First-principles data

Q: What does LDA on r²SCAN+rVV10 geometries give for an M-phase (P21/c) ZrO2 (001) film with 6 layers of metal ions and vacuum on both sides (2×1 lateral cell (54 Å²), no adsorbates, 1 substitutional Ce at Zr sites, dopants in the subsurface cation layer) (remark: the same calculation in r2SCAN+rVV10 missed its lab check)?
A: The segregation energy from the film's middle (negative if favorable) is -0.341 eV per Ce.

Task: estimate the r²SCAN+rVV10 result for an M-phase (P21/c) Hf0.5Zr0.5O2 (-111) film with 6 layers of metal ions and vacuum on both sides (Hf and Zr in alternate planes, bare, doped with 1 Ce for Hf per 44 Å² cell, dopants in the second cation layer) (remark: this method missed its lab check).
Answer: segregation energy from the film's middle (negative if favorable) -0.029 eV per Ce